Calculated properties

* decomposition of surface-bound BHOC(CH₃)(CHC(CH₃)(O)) to adsorbed acetylacetonate and adsorbed BH on platinum (111), acac: acetylacetonate: rev-vdW-DF2 length of the breaking B-O bond in the transition state 2.20 angstrom, TS imaginary mode frequency with a frozen slab (absolute value) 212 cm⁻¹, Q_ads^TS (Bader, net) 0.23 e, zero-point energy correction to the forward activation energy -0.05 eV